Computed values

- Ba2Pd (No. 62): r2SCAN, from the Fermi surface mean plasma frequency 2.12 eV
- LiCuZrS3 (No. 36): DFT-r2SCAN electronic part of the relative permittivity (εel) 8.10, frequency of the softest optical mode at the Brillouin-zone center 49 1/cm, highest optical phonon frequency for q → 0 including the nonanalytic term 362 1/cm, mean infrared-active phonon frequency 58 1/cm
- Tl2MgS2 (No. 164): DD-r2SCANH with spin-orbit coupling excess of the smallest direct bandgap over the fundamental bandgap at the DD-r2SCANH level 1.18 eV
- SrBrCl (No. 129): DFT-r2SCAN crystal density 3.92 g cm⁻³, energy above the lowest-energy combination of other phases 40 meV/atom, crystal binding energy relative to isolated atoms 4.09 eV/atom
- tiemannite (mercury(II) selenide), temperature: 300, doping: 20: a relaxation time of 10 fs in PBEsol with spin-orbit coupling maximum p-type power factor at 300 K (τ = 10 fs) 5.6 μW/(cm K²)
- LaLu5Ru2Rh2 (P4mm): DFT-r2SCAN E_form -0.61 eV/atom
- CaAsO2Cl (No. 11): DFT-r2SCAN crystal density 3.38 g cm⁻³, energy above the lowest-energy combination of other phases 33 meV/atom, crystal binding energy relative to isolated atoms 4.56 eV/atom
- Sr2Rh3Ir2B4 (No. 69): isotropic Eliashberg theory in r2SCAN isotropic Eliashberg Tc (r2SCAN) 10.6 K